DFT results

Task: estimate the MACE-MPA-0 (machine-learned potential) result for SmPt2Zn2 [P4/mmm].
Answer: formation energy from the elements -0.81 eV per atom

Task: estimate the r2SCAN+D3(BJ) result for In4S2Se3Te [Pm].
Answer: formation energy from the elements -0.64 eV per atom

Task: estimate the DFT (PBEsol) result for LiAgHgSiS4 [Pc].
Answer: formation energy from the elements -0.63 eV per atom

Measurements on MgAl2O4 (spinel, Fd-3m) find a formation enthalpy of -2303.6 kJ/mol (298 K).
Q: What does r2SCAN meta-GGA give for MgAl2O4 [Cmce]?
A: The formation energy from the elements is -3.18 eV per atom.

Q: What does DFT (PBEsol) give for ZrCdMg2 [P4/mmm]?
A: The formation energy from the elements is -0.07 eV per atom.

Q: What does HSE06 hybrid DFT give for LuCoF5 [C2/c]?
A: The formation energy from the elements is -3.52 eV per atom.

Task: estimate the r2SCAN meta-GGA result for Y2MnZn4Ga3 [P-4m2].
Answer: formation energy from the elements -0.46 eV per atom

Task: estimate the DFT (PBEsol) result for Ti2V2Si4As3P [I4mm].
Answer: formation energy from the elements -0.63 eV per atom

Q: What does PET-OMat-S (machine-learned potential) give for Ba2AlGeP [P21/m]?
A: The formation energy from the elements is -0.70 eV per atom.

Q: What does r2SCAN meta-GGA give for CdHg2ZnTe4 [R3m]?
A: The formation energy from the elements is -0.17 eV per atom.

Q: What does optB86b-vdW give for Mn5Ir [Cmmm] (remark: doubtful: it includes the strain energy of another functional's geometry)?
A: The formation energy from the elements is 0.09 eV per atom.

Task: estimate the r2SCAN+D3(BJ) result for C6H14As4O4Te2 [P-1].
Answer: formation energy from the elements -0.05 eV per atom

Task: estimate the SCAN+rVV10 result for MnS5F [C2] (remark: doubtful: it includes the strain energy of another functional's geometry).
Answer: formation energy from the elements -0.61 eV per atom

Task: estimate the r2SCAN meta-GGA result for CuCrTe2 [R-3m].
Answer: formation energy from the elements -0.17 eV per atom

Task: estimate the DFT (PBEsol) result for Y2Re2CSi2 [C2/m].
Answer: formation energy from the elements -0.67 eV per atom

Q: What does optB86b-vdW give for Ru2NiCu2Al5 [Cm] (remark: doubtful: it includes the strain energy of another functional's geometry)?
A: The formation energy from the elements is -0.35 eV per atom.

Task: estimate the DFT (PBEsol) result for Cu5Pt3 [P4/mmm].
Answer: formation energy from the elements -0.12 eV per atom

Q: What does HSE06 hybrid DFT give for BiAlO3 [R-3c]?
A: The formation energy from the elements is -2.10 eV per atom.

Q: What does r2SCAN meta-GGA give for Ge2Si9C5 [R3m]?
A: The formation energy from the elements is 0.60 eV per atom.

Q: What does GAM give for PdGaCl6 [P-1] (remark: doubtful: it includes the strain energy of another functional's geometry)?
A: The formation energy from the elements is -0.57 eV per atom.

Task: estimate the DFT-LDA result for Zr3Ti3Sn2Ga [P-62m] (remark: doubtful: it includes the strain energy of another functional's geometry).
Answer: formation energy from the elements -0.52 eV per atom

Q: What does r2SCAN meta-GGA give for Pb2Cd2S3Te [P4mm]?
A: The formation energy from the elements is -0.53 eV per atom.

Q: What does r2SCAN+D3(BJ) give for Y2CI2 [P-3m1]?
A: The formation energy from the elements is -1.39 eV per atom.

Q: What does PBEsol+D3(BJ) give for In3PAsSb [P3m1]?
A: The formation energy from the elements is -0.06 eV per atom.